Calculated properties

Formula; Space group; Method; Average volume per atom [Å^3/atom]
ordered Ga0.25Al0.75; Pm-3m, no. 221; DFT-r2SCAN; 16.1